Calculated properties

crystal; space group; theory; remark; result
rhombohedral cesium rhenium chloride (CsReCl6); R-3m, No. 166; LDA; -; magnetic moment 0.3 Bohr magnetons per atom
triclinic InGa3PAs2Sb; P1, No. 1; PET-OMAD-S (machine-learned potential); -; "arithmetic mean of the Voigt and Reuss shear moduli 32.24 GPa; VRH Young's modulus 81.93 GPa; Hill-averaged Poisson ratio 0.270; HV (empirical estimate) 4.869 GPa; polycrystalline longitudinal sound velocity 4.406 km s⁻¹; polycrystalline transverse sound velocity 2.472 km s⁻¹"
trigonal Cd3HfRh8 intermetallic; P3m1, No. 156; MS-B86bl; -; density of states N(E) averaged over approximately EF ± 0.4 eV 0.730 states/eV per atom
monoclinic yttrium scandium thallium telluride (YScTl2Te4); P2/m, No. 10; GGA-PBEsol; without LO-TO splitting; highest optical phonon frequency at Γ 209 1/cm